Simulation summary

formula & symmetry & theory & remark & result \\
\hline
In$_{3}$AlGa$_{2}$P$_{3}$As$_{3}$ & Cm & HSE06@PBE & - & theoretical band gap 0.94 eV \\
HfVS$_{4}$ & P2/m & DFT-PBE & doubtful: it includes the strain energy of another functional's geometry & energy of formation -1.20 eV/atom \\